Nd3AsSe2 (Immm), temperature: 1200 by PET-OMat, by classical dynamics at 300 K => linear thermal expansion coefficient at 300 K from molecular dynamics with a universal interatomic potential 13.1 10⁻⁶/K